| crystal | symmetry | theory | remark | result |
|---|---|---|---|---|
| La6GeP2Te3 | C2/m | r2SCAN+rVV10 | - | La 5d orbital occupancy per atom 2.0; La 4f orbital occupancy per atom 0.2; centre of gravity of the occupied La 4f states with respect to the Fermi energy -2.12 eV; Ge 4s orbital occupancy per atom 1.3; centre of gravity of the occupied Ge 4s states with respect to the Fermi energy -7.61 eV; Ge 4p orbital occupancy per atom 3.0 |
| Hg3Tl4S2 (mercury thallium sulfide) | C2/m | r2SCAN+rVV10 | - | enthalpy of formation -0.20 eV atom⁻¹ |
| intermetallic La2CrAl3 | R-3m | DFT (r2SCAN) | - | Bader partial charge averaged over La sites 1.09 e; Bader partial charge averaged over Cr sites -0.20 e; Bader partial charge averaged over Al sites -0.66 e |
| C15 PrMg2 | - | DFT (r2SCAN) | - | enthalpy of formation -0.14 eV atom⁻¹ |
| intermetallic ZrIr6Al5 | Cmmm | DFT (r2SCAN) | - | reflectivity (450 nm) 43 %; reflectivity (550 nm) 45 %; reflectivity (633 nm) 51 %; reflectivity (650 nm) 51 % |
| ErIr2Si2 (erbium iridium silicide) | I4/mmm | DFT (r2SCAN) | - | density of states at the Fermi level with spin-orbit coupling 0.36 per eV per atom |
| NaCuHg2F8 | Cmmm | hybrid DFT (HSE06) | - | computed direct gap Eg^dir 2.60 eV; computed E_gap with SO coupling 2.51 eV |
| CsK2NpO5 (cesium potassium neptunium oxide) | Immm | DFT (r2SCAN) | - | enthalpy of formation -2.43 eV atom⁻¹ |
| TbDyAg2O4 | P-3m1 | DFT (r2SCAN) | 4f levels left out | distance to the convex hull 3 meV atom⁻¹; volumetric mass density 7.51 g/cm^3 |
| C14H19NO | Pc | r2SCAN+rVV10 | - | distance to the convex hull 147 meV atom⁻¹; cohesive energy Ec 4.69 eV atom⁻¹; volumetric mass density 1.26 g/cm^3 |
| LaHfNbO6 (lanthanum hafnium niobium oxide) | P-31c | DFT (r2SCAN) | - | La 5d orbital occupancy per atom 1.0; normalized first moment of the occupied La 5d projected density of states about the VBM -2.46 eV; La 4f orbital occupancy per atom 0.2; normalized first moment of the occupied La 4f projected density of states about the VBM -1.39 eV; Hf 5d orbital occupancy per atom 1.7; normalized first moment of the occupied Hf 5d projected density of states about the VBM -2.80 eV |
| intermetallic TiMnFe2 | P4/mmm | DFT (r2SCAN) | - | EFG tensor eigenvalue Vzz for Ti 0.49 ×10²¹ V/m²; EFG asymmetry parameter η at the Ti site 0.00; modulus of the titanium nuclear quadrupole coupling e²Qq/h 2.95 MHz; frequency of the uppermost Ti NQR line 0.632 MHz; EFG tensor eigenvalue Vzz for Mn -0.97 ×10²¹ V/m²; EFG asymmetry parameter η at the Mn site 0.00 |
| intermetallic VW2Al8 | C2/m | DFT (r2SCAN) | - | density of states at the Fermi energy 0.36 per eV per atom |
| Cs4NdPm3Se8 | R-3m | r2SCAN+rVV10 shifted to the HSE06 gap | 4f levels left out | computed absorption onset relative to the band gap 0.53 eV; threshold energy for direct absorption of 10 per micrometer 3.20 eV; α_dir(589 nm) 0.00 per μm; photovoltaic efficiency limit of a 0.5 μm film from direct optical transitions 3.0 % |
| intermetallic La6Ag5Al | Cmmm | DFT (r2SCAN) | - | ε″ (interband, 0.5 eV) 72; ε″ (interband, 0.75 eV) 40; ε″ (interband, 1 eV) 27; ε″ (interband, 1.25 eV) 25; ε″ (interband, 1.5 eV) 21; ε″ (interband, 2 eV) 14 |
| Ba2SrY2Cu2PtO10 | C2/m | r2SCAN shifted to the HSE06 gap | - | n (λ = 589 nm, E at 45° to c) 2.03; refractive index n along [010] at λ = 589 nm 2.04; index of refraction at 589 nm along a principal axis tilted 29° from a 2.16 |
| Tl3Y3PaS8 (thallium yttrium protactinium sulfide) | R-3m | r2SCAN+rVV10 | - | distance to the convex hull 30 meV atom⁻¹; cohesive energy Ec 5.18 eV atom⁻¹; volumetric mass density 5.47 g/cm^3; DFT+SOC formation energy -1.713 eV atom⁻¹ |
| CaSiN2 | I-42d | DFT (r2SCAN) | - | enthalpy of formation -1.43 eV atom⁻¹ |
| K2B12F12 | C2/c | DFT (r2SCAN) | - | Bader partial charge averaged over K sites 0.94 e; Bader partial charge averaged over B sites 0.69 e; Bader partial charge averaged over F sites -0.85 e |
| intermetallic Fe2MnAl | P4mm | DFT (r2SCAN) | - | modulus of the aluminum nuclear quadrupole coupling e²Qq/h 2.89 MHz; frequency of the uppermost Al NQR line 0.868 MHz |
| Rb6AuH2Cl3 | C2/m | r2SCAN+rVV10 | - | distance to the convex hull 44 meV atom⁻¹; cohesive energy Ec 2.68 eV atom⁻¹; volumetric mass density 3.36 g/cm^3; DFT+SOC formation energy -1.221 eV atom⁻¹ |
| ZnAl2Te2Se2 | C2 | r2SCAN+rVV10 | - | Pugh's ratio B/G 1.70; vl 4.00 km/s; transverse acoustic velocity 2.30 km/s; average sound velocity 2.55 km/s; T_Debye 253 K; κL,min 0.53 W m⁻¹ K⁻¹ |
| intermetallic Y4CuGa3 | P4/mmm | DFT (r2SCAN) | - | V/N 22.3 Å3/atom |
| FrLi3S2 (francium lithium sulfide) | C2/m | DFT (r2SCAN) | - | electron effective mass mn* (density of states) 0.34 m_0; effective DOS Nc (T = 300 K) 5.1e+18 cm⁻³; energy distance from the lowest conduction band to the next 0.74 eV; hole eff. mass 1.5 m_0; density of states effective mass of holes 2.2 m_0; effective density of states at the valence band edge at 300 K 7.9e+19 cm⁻³ |